Calculated properties

HSE06 hybrid DFT predicts that a (101)-oriented Ca5Pd4Ag surface [#123] (13.7 Å thin film) (remark: doubtful) has an electronic DOS in a window of about ±0.2 eV centered on the Fermi energy of 0.386 states/eV per atom.
r2SCAN+rVV10 gives the point defect Se_O (next to 1 Ni and 2 W) in NiWO4 [#13] (1 out of 16) (remark: not the ground state; doubtful: it includes the strain energy of another functional's geometry) a substitution energy E_sub of 5.2 eV.
DFT (PBEsol) predicts that the point defect N_i^{×} in Pt4Cu3Sn [#139] (32-atom supercell, referenced to the pure elements) has an energy of formation of 3.1 eV.
HSE06 hybrid DFT predicts that NaTe [#55] has a calculated energy band gap of 0.8 eV.
r2SCAN+SOC gives the point defect Cl_S (next to 1 Hg and 3 Zn) in HgZnSSe [#8] (1 out of 9) (remark: doubtful: it includes the strain energy of another functional's geometry) a substitution energy E_sub of 0.5 eV.
r2SCAN meta-GGA gives the (100) surface of Rb2PtTe2 [Immm] (4.0 Å film) a surface energy γ of 0.5 J/m2.
HSE06 hybrid DFT predicts that the point defect Au_i^{×} in trigonal BaSi2 (calculated in a cell of 27 atoms) has an electronic DOS in a window of about ±0.4 eV centered on the Fermi energy of 0.215 states/eV per atom.
HSE06 hybrid DFT predicts that the point defect Cu_Al^{×} (site 1 of 4) in Co3Cu3Al8 [#2] (calculated in a cell of 28 atoms) has an electronic DOS in a window of about ±0.4 eV centered on the Fermi energy of 0.283 states/eV per atom.
HLE17 gives a (100)-oriented Si2GeSn surface [#40] (10.0-Å-thick slab passivated with hydrogen) a calculated direct gap E_g,dir of 1.439 eV.
rVV10 predicts that the point defect P_Se (site 2 of 4) in TaMo4S6Se4 [#8] (1 out of 8) has an electronic DOS in a window of about ±0.4 eV centered on the Fermi energy of 0.338 states/eV per atom.
rev-vdW-DF2 gives a (100)-oriented B3N2P surface [#119] (8.3 Å thin film) (remark: doubtful: it includes the strain energy of another functional's geometry) a surface energy γ of 1.5 J/m2.
HSE06 hybrid DFT predicts that a (010)-oriented LiCNS surface [#62] (9.1 Å thin film) has a surface energy γ of 0.1 J/m2.